Calculated properties

Formula & Symmetry & Case & Method & Remark & Result & lab value \\
\hline
As$_4$LaPa$_3$ & No. 221 & - & r²SCAN & - & energy of formation -1.31 eV/atom & - \\
crystal of SnSe grown at anion share 1 and a temperature of 700 °C, with sodium doping of 10^20.3 per cm³ & - & - & r2SCAN & - & log10 of the holes per cm³ 20.50; acceptor level 0.00104 eV; supersaturation -0.146 eV & - \\
Ag$_4$Ba$_5$Ge$_4$ & No. 71 & - & GGA-PBE & - & density 5.84 g/cm³; energy above competing phases 19 meV/atom; cohesive energy 3.11 eV/atom; states at Fermi level 0.42 per eV per atom & - \\
CuInSe$_2$:Li (30% CuGaSe$_2$, [Li] = 10^19 cm⁻³, growth temperature 650 °C, anion share 1, Cu share 0.75) & - & - & r2SCAN & - & acceptor level 0.0393 eV & - \\
B1 cerium mononitride & - & - & GGA-PBE & - & energy of formation -1.46 eV/atom & formation enthalpy = -1.69 eV/atom (rock salt) \\
ThNi & P21/m & - & GGA-PBE & - & calculated band gap 0.00 eV & - \\
Pd2CuSb & Fm-3m & (110) surface & GGA-PBE & - & work function 4.70 eV & - \\
AuLiO$_2$ & No. 98 & - & r2SCAN+rVV10 & - & net moment 0.00 μB/atom & - \\
NiRhSr$_3$ & No. 160 & - & r2SCAN+rVV10 & - & energy of formation -0.12 eV/atom & - \\
Ca$_3$Li$_4$O$_5$ & No. 166 & - & r²SCAN & - & energy of formation -2.59 eV/atom & - \\
O$_4$Sn$_2$Th(001) surface & No. 139 & - & vdW-DF-cx & - & surface energy 0.26 J/m2 & - \\
AgBaP & No. 129 & - & r2SCAN+rVV10 & - & energy of formation -0.75 eV/atom & - \\
Si: silicon with 1 Na added and 3 Si removed, in charge state −1, structure 7c1f22 & - & - & PBEsol & - & energy from the start -0.73 eV & - \\
BiF$_4$Rb & No. 123 & - & PET-MAD, harmonic (on a structure that the potential relaxed and DFT didn't) & - & lowest optical phonon at Γ (negative if imaginary) by a learned potential -15 cm⁻¹; highest phonon at Γ without the LO shift by a learned potential 369 cm⁻¹; lowest phonon among the waves that double the cell (negative if imaginary) by a learned potential -26 cm⁻¹; most imaginary phonon (negative, or 0 if there is none) by a learned potential -26 cm⁻¹; top of the phonon spectrum by a learned potential 416 cm⁻¹ & - \\
inverse perovskite Ba3PbO & Pm-3m & (110) surface & r²SCAN & - & work function 1.58 eV & - \\
LaRh$_3$Si$_2$(110) surface & No. 74 & - & r2SCAN+rVV10 & - & surface energy 2.14 J/m2 & - \\
Cu$_2$SiSr & No. 194 & - & r2SCAN+rVV10 & - & volume 19.3 Å³/atom & - \\
Be$_3$Na$_2$S$_4$ & No. 115 & $\mathrm{P_{S}}$ defect & the study of a defect (r2SCAN, against HSE06's band edges, with one trapped carrier's self-interaction removed) & - & defect's formation energy in mid-gap, under the growth that favours it 0.55 eV & - \\
CrMoO$_6$ & No. 5 & - & a learned potential, on a structure that the potential relaxed and DFT didn't & - & volume by a learned potential, on a structure that it relaxed and DFT didn't 14.90 Å³ per atom; formation energy by a learned potential, on a structure that it relaxed and DFT didn't -1.661 eV per atom; energy above rivals by a learned potential, on a structure that it relaxed and DFT didn't 74 meV per atom & - \\
crystal of GaAs with germanium doping of 10^16.4 per cm³, thermally annealed at 350 °C following 550 °C growth at anion share 0 under hydrogen at 10^−3.5 bar & - & - & r2SCAN & an upper limit & log10 of the compensating charge per cm³ 12 & - \\
As$_2$CaO$_6$ & No. 162 & - & r²SCAN & - & calculated band gap 4.49 eV & - \\
CHf$_2$O$_2$ & No. 164 & - & r²SCAN & - & bulk modulus 243 GPa & - \\
CuF$_4$Ni & No. 65 & - & r²SCAN & - & density 4.81 g/cm³; energy above competing phases 36 meV/atom; cohesive energy 4.02 eV/atom & - \\
As$_2$F$_7$Na & No. 5 & - & r²SCAN & - & net moment 0.00 μB/atom & - \\